{"formula": "monoclinic Be₂ScF₇", "sg": "C2/m", "xc": "r²SCAN", "volume [Å³ per atom]": 17}